Calculated properties

When sodium ferrate(IV) in P-1, no. 2 is calculated with r2SCAN+U, the electric field gradient Vzz at Fe is 2.98 ×10²¹ V/m² and the asymmetry parameter η of the Fe EFG tensor is 0.65.

When SrMn3As3O12 in Imma, no. 74 is calculated with r2SCAN+U, the electric field gradient Vzz at Sr is -4.15 ×10²¹ V/m², the asymmetry parameter η of the Sr EFG tensor is 0.38, the Sr quadrupolar coupling constant CQ (absolute value) is 30.6 MHz and the highest nuclear quadrupole resonance frequency of strontium is 5.05 MHz.

We ran r2SCAN on PdSrF4 in I4/mcm, no. 140 and found that its electric field gradient Vzz at Sr is 5.12 ×10²¹ V/m², its asymmetry parameter η of the Sr EFG tensor is 0.00, its Sr quadrupolar coupling constant CQ (absolute value) is 37.8 MHz, its highest nuclear quadrupole resonance frequency of strontium is 6.30 MHz, its electric field gradient Vzz at F is 13.1 ×10²¹ V/m² and its asymmetry parameter η of the F EFG tensor is 0.24.

We ran r2SCAN on silver hexacyanoferrate(III) in P-31m, no. 162 and found that its electric field gradient Vzz at N is -4.47 ×10²¹ V/m², its asymmetry parameter η of the N EFG tensor is 0.28, its N quadrupolar coupling constant CQ (absolute value) is 2.21 MHz and its highest nuclear quadrupole resonance frequency of nitrogen is 1.81 MHz.

We ran r2SCAN on Zn4Cu2Ni3 in C2/m, no. 12 and found that its electric field gradient Vzz at Cu is 3.03 ×10²¹ V/m², its asymmetry parameter η of the Cu EFG tensor is 0.37, its Cu quadrupolar coupling constant CQ (absolute value) is 16.1 MHz and its highest nuclear quadrupole resonance frequency of copper is 8.23 MHz.

We ran r2SCAN on Al2Ag3Sr in Cmcm, no. 63 and found that its electric field gradient Vzz at Sr is -2.92 ×10²¹ V/m², its asymmetry parameter η of the Sr EFG tensor is 0.77, its Sr quadrupolar coupling constant CQ (absolute value) is 21.6 MHz, its highest nuclear quadrupole resonance frequency of strontium is 3.42 MHz, its electric field gradient Vzz at Al is -0.87 ×10²¹ V/m² and its asymmetry parameter η of the Al EFG tensor is 0.40.

When La2Ir3PdAl4 in P-4m2 is calculated with r2SCAN, the electric field gradient Vzz at La is 3.67 ×10²¹ V/m², the asymmetry parameter η of the La EFG tensor is 0.70, the La quadrupolar coupling constant CQ (absolute value) is 18.3 MHz, the highest nuclear quadrupole resonance frequency of lanthanum is 3.71 MHz, the electric field gradient Vzz at Pd is 10.3 ×10²¹ V/m² and the asymmetry parameter η of the Pd EFG tensor is 0.00.

When SnGa4Te7 in Pc, no. 7 is calculated with r2SCAN+rVV10, the electric field gradient Vzz at Sn is -10.6 ×10²¹ V/m² and the asymmetry parameter η of the Sn EFG tensor is 0.59.